{"compound": "CoGaCr4S8", "space_group": "No. 216", "method": "r2SCAN and PBEsol+U", "ω_LO,max [cm⁻¹]": 386}
{"compound": "ekanite (Ca2ThSi8O20)", "method": "DFT-r2SCAN", "ω_LO,max [cm⁻¹]": 1297}
{"compound": "AgO", "space_group": "No. 14", "method": "DFT-r2SCAN", "ω_LO,max [cm⁻¹]": 570}
{"compound": "LiAl(CN2)2", "space_group": "No. 60", "method": "DFT-r2SCAN", "ω_LO,max [cm⁻¹]": 2311}
{"compound": "La4Si2O7Se3", "space_group": "No. 141", "method": "DFT-r2SCAN", "ω_LO,max [cm⁻¹]": 999}
{"compound": "Na3OsO4(OH)2", "space_group": "No. 11", "method": "r2SCAN and HSE06", "ω_LO,max [cm⁻¹]": 3589}
{"compound": "Cs3MnF7", "space_group": "No. 127", "method": "r2SCAN+U and HSE06", "ω_LO,max [cm⁻¹]": 659}
{"compound": "CaAgSb", "space_group": "No. 186", "method": "r2SCAN and r2SCAN+rVV10", "ω_LO,max [cm⁻¹]": 199}
{"compound": "RbAuS", "space_group": "No. 63", "method": "r2SCAN and r2SCAN+rVV10", "ω_LO,max [cm⁻¹]": 345}
{"compound": "HfSn2F8", "space_group": "C2/m", "method": "r2SCAN and r2SCAN+rVV10", "ω_LO,max [cm⁻¹]": 572}
{"compound": "LaHfSbO6", "space_group": "No. 149", "method": "DFT-r2SCAN", "ω_LO,max [cm⁻¹]": 683}
{"compound": "Y2SiO5", "space_group": "No. 62", "method": "DFT-r2SCAN", "ω_LO,max [cm⁻¹]": 1016}